First-principles data

compound; functional; result
P63/mmc Ti(10-10) on Pnma GeSe(100); r²SCAN+rVV10; "shortest interatomic distance across the interface 2.47 angstrom; interface dipole barrier -0.618 eV"
Fm-3m Cu(110) on Ia-3 Tm2O3(110); r²SCAN+rVV10; "shortest interatomic distance across the interface 1.92 angstrom; interface dipole barrier 2.07 eV"
SrMg (111) [Pm3̄m] on top of BaCu₂O₂ (100) [I4₁/amd]; r²SCAN+rVV10; "shortest interatomic distance across the interface 1.97 angstrom; interface dipole barrier 1.35 eV"
Mg (101̄1) [P6₃/mmc] on top of Sm₂O₂S (011̄1) [P3̄m1]; r²SCAN+rVV10; "shortest interatomic distance across the interface 2.00 angstrom; interface dipole barrier 0.941 eV"
Ag (110) [Fm3̄m] on top of NdNbO₄ (010) [C2/c]; r²SCAN+rVV10; "shortest interatomic distance across the interface 2.35 angstrom; interface dipole barrier 0.480 eV"
P-3m1 ZrTe2(0001) on Imma Zn2SnO4(011) [spinel (111)], fit 2; r²SCAN+rVV10; shortest interatomic distance across the interface 2.93 angstrom
P63/mmc TaS2(0001) on Fd-3m Si(111); r²SCAN+rVV10; shortest interatomic distance across the interface 2.25 angstrom
TaO₂ (100) [P4₂/mnm] on top of GaN (110) [F4̄3m]; r²SCAN+rVV10; "shortest interatomic distance across the interface 1.88 angstrom; interface dipole barrier 1.04 eV"
TiAl₃ (101) [I4/mmm] on top of ZnTe (110) [F4̄3m], lattice match 2; r²SCAN+rVV10; "shortest interatomic distance across the interface 2.55 angstrom; interface dipole barrier 0.198 eV"
Pt (110) [Fm3̄m] on top of SrCN₂ (011̄2) [R3̄m]; r²SCAN+rVV10; "shortest interatomic distance across the interface 2.10 angstrom; interface dipole barrier 2.17 eV"
Pm-3m ScPd3(100) on Fm-3m PbSe(100); r²SCAN+rVV10; "shortest interatomic distance across the interface 2.51 angstrom; interface dipole barrier 0.194 eV"
P63/mmc Re(10-11) on Pmc21 InGaN2(010) [wurtzite (10-10)]; r²SCAN+rVV10; "shortest interatomic distance across the interface 2.05 angstrom; interface dipole barrier 1.13 eV"
Al (110) [Fm3̄m] on top of GeF₂ (011) [P2₁2₁2₁], lattice match 3; r²SCAN+rVV10; "shortest interatomic distance across the interface 1.70 angstrom; interface dipole barrier -0.258 eV"
TbHg (111) [Pm3̄m] on top of Se (101̄0) [P3₁21]; r²SCAN+rVV10; "shortest interatomic distance across the interface 2.81 angstrom; interface dipole barrier -1.71 eV"
IrGe₄ (0001) [P3₁21] on top of SiO₂ (101̄0) [P3₂21]; r²SCAN+rVV10; shortest interatomic distance across the interface 1.79 angstrom
Pd (110) [Fm3̄m] on top of BiGaO₃ (001) [Pcca], lattice match 2; r²SCAN+rVV10; "shortest interatomic distance across the interface 1.99 angstrom; interface dipole barrier -0.285 eV"
Ag (111) [Fm3̄m] on top of BaMg₂P₂ (0001) [P3̄m1]; r²SCAN+rVV10; "shortest interatomic distance across the interface 2.65 angstrom; interface dipole barrier 1.32 eV"
Pm-3m FeRh(110) on P-43m Cu3VS4(110); r²SCAN+rVV10; "shortest interatomic distance across the interface 2.26 angstrom; interface dipole barrier -0.737 eV"
P-6m2 TaN(10-10) on P-62m CaAgP(10-10); r²SCAN+rVV10; shortest interatomic distance across the interface 1.82 angstrom
Ni₂B (101) [I4/mcm] on top of MnPt (001) [P4/mmm], lattice match 3; r²SCAN+rVV10; shortest interatomic distance across the interface 2.26 angstrom
Cmcm LaRh(010) on Pm-3m KMgF3(100); r²SCAN+rVV10; "shortest interatomic distance across the interface 2.92 angstrom; interface dipole barrier 0.521 eV"
Mo (100) [Im3̄m] on top of CuAlTe₂ (001) [I4̄2d]; r²SCAN+rVV10; "shortest interatomic distance across the interface 2.66 angstrom; interface dipole barrier -1.36 eV"
Zr₅Al₃C (101̄0) [P6₃/mcm] on top of SrBi₂Ta₂O₉ (100) [Cmc2₁]; r²SCAN+rVV10; "shortest interatomic distance across the interface 1.76 angstrom; interface dipole barrier -1.30 eV"
Cu (111) [Fm3̄m] on top of RhF₃ (0001) [R3̄c], lattice match 3; r²SCAN+rVV10; "shortest interatomic distance across the interface 1.93 angstrom; interface dipole barrier -2.00 eV"
C (0001) [P6₃/mmc] on top of RhF₃ (0001) [R3̄c]; r²SCAN+rVV10; "shortest interatomic distance across the interface 2.23 angstrom; interface dipole barrier -3.20 eV"
TiAl₃ (001) [I4/mmm] on top of GeTe (100) [Fm3̄m]; r²SCAN+rVV10; "shortest interatomic distance across the interface 2.64 angstrom; interface dipole barrier 0.119 eV"
CuS (0001) [P6₃/mmc] on top of CaUO₄ (011̄2) [R3̄m]; r²SCAN+rVV10; shortest interatomic distance across the interface 1.96 angstrom
ScGe (001) [Cmcm] on top of Ba₃In₂O₆ (001) [I4/mmm]; r²SCAN+rVV10; "shortest interatomic distance across the interface 1.93 angstrom; interface dipole barrier 1.38 eV"
Sn (101) [I4₁/amd] on top of YB₁₂ (111) [Fm3̄m], lattice match 2; r²SCAN+rVV10; shortest interatomic distance across the interface 2.35 angstrom
YMg (110) [Pm3̄m] on top of CaZrO₃ (010) [Pnma]; r²SCAN+rVV10; "shortest interatomic distance across the interface 2.09 angstrom; interface dipole barrier 1.33 eV"
ZrSiS (001) [P4/nmm] on top of Mo₂N (101) [I4₁/amd]; r²SCAN+rVV10; "shortest interatomic distance across the interface 2.32 angstrom; contact potential difference V_CPD 1.16 eV"
P63/mcm Hf5Ge3(10-10) on P4/nmm SnO(001); r²SCAN+rVV10; "shortest interatomic distance across the interface 2.91 angstrom; interface dipole barrier -0.151 eV"